SrGeMoO6 in P312 / PET-OMAD-S+D3(BJ) (machine-learned potential) / volume per atom 13.0 Å^3/atom